Calculated properties

GeO2 (Pbca)
functional: r2SCAN meta-GGA
formation energy: -1.76 eV/atom
experiment: GeO2 (phase not stated): formation enthalpy -538 kJ/mol, or -1.86 eV/atom (298 K)

Li2BaY4Te6 (R3m)
functional: r2SCAN meta-GGA
volume: 29.6 Å³/atom

Ta4N5 (I4/m)
functional: isotropic Eliashberg theory in PBEsol
superconducting temperature by isotropic Eliashberg theory: 5.0 K

BeZn3Se4 (#115)
functional: r2SCAN meta-GGA
magnetic moment: 0.00 μB/atom

GaInAsP (#25)
functional: G0W0 with spin-orbit coupling
calculated band gap: 1.12 eV

2H-molybdenum(IV) telluride (#194), temperature: 600, bands: hse06, carriers: holes, doping: 19
functional: perturbation theory (r2SCAN)
electronic permittivity, as AMSET was given it: 15.4

NbTiDyCaO4N2 (#7)
functional: r2SCAN meta-GGA
remark: 4f moments left out
magnetic moment: 0.00 μB/atom

Tl6CdCs6Ge6 (#148)
functional: DFT (PBEsol)
volume: 38.2 Å³/atom